| Crystal | System | Theory | Remark | Photon energy at which the O K-edge absorption cross section first reaches 0.25 Mb [eV] | O K-edge XAS centroid (528–548 eV) [eV] | Location of the 1st of 3 maxima in the O K-edge absorption cross-section [eV] | Energy position of oxygen K-edge XANES peak 2 of 3 [eV] | O K-edge photoabsorption peak location (no. 3 of 3) [eV] |
|---|---|---|---|---|---|---|---|---|
| amorphous InGaZnO4 | O atom (neighbours Ga at 1.82 Å (which has 4 O), Zn at 1.93 Å (4 O), In at 2.11 Å (5 O)), defect-free, quenched sample 4, 1 eV broadening, energy scale calibrated to ZnO's measured peak | r2SCAN with a full core hole | such values missed their lab check; a learned potential made the glass | 532.14 | 538.62 | 535.5 | 542.3 | 545.0 |